[GGA-PBE] double perovskite Sr2LiReO6 in Fm-3m: electron band mass = 0.96 m_e
[r²SCAN] Ba2SrHf2TiO9 in Cmmm: electron band mass = 1.08 m_e